CoHfF6 (Fm-3m), Fe substituting for Co, 1 in 4 by r2SCAN+rVV10 (remark: doubtful: the run may have ended in a false, metastable or unconverged electronic or spin state) -> density of states within about 0.4 eV of the Fermi level 0.411 states/eV per atom, spin polarisation near the Fermi level -100 %
tetragonal YMn8Fe4 (I4/mmm, tetragonal), Fe_{Mn}^0 defect (14-fold site), 26-atom cell by GGA-PBEsol (remark: doubtful: it relaxed to a cell whose proportions differ from the given one's by over 8%) -> density of states within about 0.4 eV of the Fermi level 1.313 states/eV per atom, spin polarisation near the Fermi level 5.34 %, net spin moment of the cell 7.078 μB, largest spin moment on one atom 1.820 μB
LiRhZn (Pm, #6) by GGA-PBEsol -> density of states within about 0.4 eV of the Fermi level 0.613 states/eV per atom
RuCoCu<sub>2</sub>Al<sub>6</sub> (P3m1, #156) by DFT-LDA -> density of states within about 0.4 eV of the Fermi level 0.389 states/eV per atom
Ti<sub>6</sub>N<sub>2</sub>O (P-31m, #162), bismuth dopant on a titanium site, 16.7% Bi by LDA+U -> density of states within about 0.4 eV of the Fermi level 0.478 states/eV per atom
Hf3AuN (Pm-3m) by HSE -> density of states within about 0.4 eV of the Fermi level 0.390 states/eV per atom
Sr<sub>2</sub>Ga<sub>6</sub>Al<sub>7</sub>Si (P1, #1), far pair by GGA-PBEsol -> density of states within about 0.4 eV of the Fermi level 0.296 states/eV per atom, interaction energy of the pair (negative for attraction) 0.001 eV
Ti<sub>5</sub>Al<sub>2</sub>C<sub>3</sub> (R-3m, #166), sodium dopant on a titanium site (site 3 of 3), 1 in 20 by GGA-PBEsol -> density of states within about 0.4 eV of the Fermi level 0.421 states/eV per atom
ZrPd<sub>14</sub>Sn (P4/mmm, #123), neutral interstitial oxygen atom, 32-atom cell by GGA-PBEsol -> density of states within about 0.4 eV of the Fermi level 0.947 states/eV per atom
La<sub>2</sub>RhAl<sub>4</sub>Ge<sub>2</sub> (C2/m, #12), neutral lanthanum-on-aluminum antisite, 36-atom cell by HISS -> density of states within about 0.4 eV of the Fermi level 0.308 states/eV per atom
Hf<sub>2</sub>Ta<sub>3</sub>Nb<sub>2</sub>C<sub>7</sub> (R-3m, #166) by AM05 -> density of states within about 0.4 eV of the Fermi level 0.293 states/eV per atom
La<sub>2</sub>Rh<sub>3</sub>Au (R-3m, #166), neutral rhodium-on-lanthanum antisite, 24-atom cell by OFR2 -> density of states within about 0.4 eV of the Fermi level 0.729 states/eV per atom
Zr<sub>4</sub>AuAs (P4/mcc, #124), titanium dopant on a zirconium site, 1 in 16 by GAM -> density of states within about 0.4 eV of the Fermi level 0.855 states/eV per atom
Sr<sub>2</sub>CaAl<sub>9</sub> (R-3m, #166) by TPSS -> density of states within about 0.4 eV of the Fermi level 0.407 states/eV per atom
Fe<sub>3</sub>Co (I4/mmm, #139), neutral interstitial oxygen atom, 32-atom cell by vdW-DF2 -> density of states within about 0.4 eV of the Fermi level 0.978 states/eV per atom, spin polarisation near the Fermi level -6.20 %, net spin moment of the cell 67.53 μB, largest spin moment on one atom 2.531 μB
A15 V<sub>3</sub>Pd, molybdenum dopant on a vanadium site, 1 in 24 by HSE -> density of states within about 0.4 eV of the Fermi level 0.860 states/eV per atom
LaZnC (C2/m, #12), magnesium dopant on a zinc site, 1 in 8 by HSE -> density of states within about 0.4 eV of the Fermi level 0.547 states/eV per atom
HfTi<sub>3</sub>Ni<sub>3</sub>Si<sub>5</sub> (Pm, #6), neutral vacant titanium site (next to 4 Ni, 6 Si and 2 Ti), 24-atom cell by r2SCAN+SOC -> density of states within about 0.4 eV of the Fermi level 0.579 states/eV per atom
RuPt<sub>6</sub>Pd (P4/mmm, #123), neutral vacant platinum site (next to 2 Pd, 8 Pt and 2 Ru), 32-atom cell by r2SCAN-L -> density of states within about 0.4 eV of the Fermi level 1.389 states/eV per atom
Nb<sub>2</sub>Mo<sub>2</sub>S<sub>3</sub>Se<sub>5</sub> (Cm, #8) by GFN1-xTB (tight binding) -> density of states within about 0.4 eV of the Fermi level 0.686 states/eV per atom
Ca<sub>2</sub>Ni<sub>3</sub>P<sub>4</sub> (P-4m2, #115), neutral vacant nickel site (site 3 of 3), 36-atom cell by vdW-DF3-opt2 -> density of states within about 0.4 eV of the Fermi level 0.490 states/eV per atom
Ni<sub>8</sub>InSn<sub>2</sub> (Immm, #71), neutral vacant nickel site (11-fold site), 33-atom cell by GGA-PBEsol -> density of states within about 0.4 eV of the Fermi level 0.961 states/eV per atom
TaW<sub>4</sub>MoN<sub>6</sub> (P3m1, #156), oxygen dopant on a nitrogen site (site 2 of 6), 1 in 24 by GGA-PBEsol -> density of states within about 0.4 eV of the Fermi level 0.639 states/eV per atom
La<sub>3</sub>PdSn<sub>3</sub>Ge<sub>2</sub> (P31m, #157) by r2SCAN+D3(BJ)-ATM -> density of states within about 0.4 eV of the Fermi level 0.569 states/eV per atom
YScZnIn (F-43m, #216) by HSE12 -> density of states within about 0.4 eV of the Fermi level 0.461 states/eV per atom
Sr<sub>5</sub>Au<sub>4</sub>Ge (P4/mmm, #123), barium dopant on a strontium site (site 3 of 3), 1 in 20 by r2SCAN+D3(BJ) -> density of states within about 0.4 eV of the Fermi level 0.543 states/eV per atom
Ti<sub>3</sub>Fe<sub>4</sub>Ga (P4/mmm, #123) by HSE (remark: doubtful) -> density of states within about 0.4 eV of the Fermi level 0.257 states/eV per atom
Ta<sub>9</sub>As<sub>2</sub>Te<sub>16</sub> (P1, #1), middle pair by rev-vdW-DF2 -> density of states within about 0.4 eV of the Fermi level 0.382 states/eV per atom
AuAl<sub>7</sub> (Fm-3m, #225), zinc dopant on an aluminum site (next to 12 Al), 1 in 56 by vdW-DF2 (remark: doubtful) -> density of states within about 0.4 eV of the Fermi level 0.423 states/eV per atom
Co<sub>8</sub>Ge (I4/mmm, #139) by r²SCAN -> density of states within about 0.4 eV of the Fermi level 0.766 states/eV per atom, spin polarisation near the Fermi level -62.99 %, largest spin moment on one atom 1.867 μB
ZrCoNiZn (F-43m, #216), neutral cobalt-on-nickel antisite, 32-atom cell by r²SCAN (remark: doubtful: the cells may be in different spin or electronic states, so their differences needn't come from the stated change) -> density of states within about 0.4 eV of the Fermi level 0.440 states/eV per atom, net spin moment of the cell 7.419 μB
Ni<sub>5</sub>PtAl<sub>2</sub> (I4/mmm, #139) by HSE -> density of states within about 0.4 eV of the Fermi level 0.208 states/eV per atom, spin polarisation near the Fermi level -7.49 %, largest spin moment on one atom 0.646 μB, energy of mixing from Ni3Al and Pt3Al in the Pm-3m structure -48.97 meV/atom